First-principles data

Task: estimate the PBEsol result for a LaSO(1 1 0) slab (Cmce, No. 64) (8.0 Å thin film).
Answer: surface energy σ 0.97 J m⁻²

Task: estimate the SevenNet-l3i5 (machine-learned potential) result for a monoclinic nickel(II) tungstate(0 0 1) slab (7.4 Å thin film).
Answer: surface energy σ 1.16 J m⁻²

Q: What does PBE give for a ReSTe(0 0 1) slab (F-43m, No. 216) (5.0 Å thin film) (remark: doubtful: it includes the strain energy of another functional's geometry)?
A: The surface energy σ is 0.47 J m⁻².

Task: estimate the MACE-MPA-0+D3(BJ) (machine-learned potential) result for an ordered Hf0.5Ti0.5O2(0 1 0) slab (P2_1/m, No. 11) (7.7 Å thin film) (remark: doubtful).
Answer: surface energy σ 0.65 J m⁻²

Q: What does PBE give for the (110) surface of NbN (I41md) (7.1 Å film) (remark: doubtful: it includes the strain energy of another functional's geometry)?
A: The surface energy σ is 2.70 J m⁻².

Task: estimate the PBE result for a NbWCN(11-20) slab (P3m1, No. 156) (8.8 Å thin film).
Answer: surface energy σ 3.18 J m⁻²

Q: What does PET-MAD-S 1.6 (machine-learned potential) give for the (0 1 0) surface of bismuth antimonide (BiSb) (P2_1/m, No. 11) (4.5 Å thin film)?
A: The surface energy σ is 0.27 J m⁻².

Q: What does PBEsol give for an ordered NbW0.5Mo0.5(0 1 0) slab (Cmm2, No. 35) (4.6 Å thin film) (remark: doubtful: it includes the strain energy of another functional's geometry)?
A: The surface energy σ is 2.99 J m⁻².